When a Co2MgNi2Y(110) slab (Imm2) is calculated with r2SCAN, the surface energy is 1.8 J/m².

We ran the study of doping limits (r2SCAN, against HSE06's band edges) on BiO2 (C2/c) and found that its n-type doping limit below the conduction-band bottom is -0.17 eV and its p-type doping limit above the valence-band top is 0.84 eV.

We ran r2SCAN on a CdNi6Y12(110) slab (Im-3) and found that its adsorption energy of whole CH4 in r2SCAN is -0.19 eV.

When CuInTi2 (I4/mmm) is calculated with r2SCAN+rVV10, the shear modulus is 59 GPa and the Young's modulus is 152 GPa.

We ran r2SCAN on MgNi4O6 (Cmcm) and found that its volume is 9 Å³ per atom.

When Hf12O32Sn3Tc (C2) is calculated with PBE0, the computed band gap is 4.6 eV.

When PtC2O4N3H8Cl2 (P-1) is calculated with r2SCAN+rVV10, the volume is 10 Å³ per atom.

When Ag2CdS3SeSi (Pmn2_1) is calculated with r2SCAN, the density is 4.80 g/cm³, the energy above competing phases is 17 meV/atom and the cohesive energy is 3.40 eV/atom.